formula  symmetry  case  functional  remark  workfunction [eV]  experimental value
In₄GeS₃  I4/mmm  (101) face, InS-terminated, with InS and InGe beneath  r2SCAN  -  4.3  -
PdAuZn2  P4/mmm  (001) surface, ending in Zn over Pd  r2SCAN  -  3.6  -
Fe2MoAl  Fm-3m  (100) surface, ending in half a plane of Fe over MoAl  r2SCAN  -  4.2  -
ScFe4Si2  Pnnm  (110) surface, ending in Si over 2 Sc  r2SCAN  -  3.7  -
VCr2Ga  Ama2  (011) surface, ending in half a plane of V over Cr2Ga  r2SCAN  -  4.0  -
V3CP  Cmcm  (001) surface, ending in VP over V  r2SCAN  -  3.8  -
InIr₂RhMg₂Y₃  Amm2  (010) face, Ir-terminated, with Y beneath  r2SCAN  -  3.5  -
Pd₂YBaAs₂  P-3m1  (10-10) face, PdAs-terminated, with BaY beneath  r2SCAN  -  4.1  -
In₃Ni₂La₃  C2/m  (001) face, La-terminated, with Ni beneath  r2SCAN  -  2.2  -
coloradoite (HgTe)  -  (111) face, Te-terminated, with Hg beneath  r2SCAN+rVV10  -  6.0  HgTe (F-43m): work function = 5.9 eV
Ba₂SbTeSe₅  Cmc2₁  (001) face, Se-terminated, with Sb beneath  r2SCAN+rVV10  -  4.5  -
SrCuF6  R-3m  (10-11) surface, ending in half a plane of F over F  r2SCAN  The work function lies outside the usual range, so it may be wrong  9.7  -